- NiHf3S6 in R-3: DFT (r2SCAN) mean Bader charge on nickel atoms 0.62 e, mean Bader charge on hafnium atoms 2.11 e, mean Bader charge on sulfur atoms -1.16 e
- Ti3Fe2In in P4/mmm: DFT (r2SCAN) elastic constant C<sub>11</sub> 196 GPa, elastic constant C<sub>12</sub> 53.8 GPa, elastic constant C<sub>13</sub> 91.6 GPa, elastic constant C<sub>33</sub> 150 GPa, elastic constant C<sub>44</sub> 66.7 GPa, elastic constant C<sub>66</sub> 55.5 GPa
- NbMnNiIr in Pmmm: DFT (r2SCAN) reflectance (λ = 450 nm) 63 %, reflectance (λ = 550 nm) 62 %, reflectance (λ = 633 nm) 62 %, reflectance (λ = 650 nm) 62 %
- AgKMgS<sub>2</sub> in P2/c: r²SCAN+rVV10 mean Bader charge on potassium atoms 0.85 e, mean Bader charge on silver atoms 0.19 e, mean Bader charge on magnesium atoms 1.66 e, mean Bader charge on sulfur atoms -1.35 e
- Mn<sub>4</sub>MoZn in F-43m: DFT (r2SCAN) ΔE<sub>f</sub> 0.19 eV/atom
- GeO<sub>3</sub>RbTl in P-1: hybrid DFT (HSE06) theoretical band gap E<sub>g</sub> 3.81 eV
- Cl<sub>6</sub>KNbRb in P-31c: r²SCAN+rVV10 local magnetic moment on Nb 0.64 μB
- BiNiPt in P-3m1: r²SCAN+rVV10 mean Bader charge on nickel atoms 0.19 e, mean Bader charge on platinum atoms -0.75 e, mean Bader charge on bismuth atoms 0.56 e
- In<sub>2</sub>Sn<sub>3</sub>Sr in C2/c, 119Sn Mössbauer spectrum: DFT (r2SCAN) site-averaged isomer shift δ<sub>IS</sub> (CaSnO<sub>3</sub> or SnO<sub>2</sub> reference) 2.47 mm/s
- Ag<sub>2</sub>Au<sub>2</sub>BaCa in P-3m1: DFT (r2SCAN) hyperbolic bandwidth 0.00 eV, mean imaginary dielectric constant ε₂ due to interband transitions at wavelengths of 800 to 2500 nm 23
- IrLi<sub>4</sub>O<sub>5</sub> in P-1: DFT (r2SCAN) magnetization M 0.00 μ_B/atom
- C<sub>14</sub>H<sub>16</sub>B<sub>2</sub>F<sub>4</sub>N<sub>4</sub> in P2<sub>1</sub>/c: r²SCAN+rVV10 shifted to the HSE06 gap theoretical optical absorption onset relative to E<sub>g</sub> 0.08 eV, photon energy at which the direct absorption coefficient reaches 10 μm⁻¹ 2.58 eV, optical absorption coefficient for vertical transitions at a wavelength of 589 nm 0.00 per μm, ideal PCE at 0.5 μm absorber thickness (direct transitions only) 10.2 %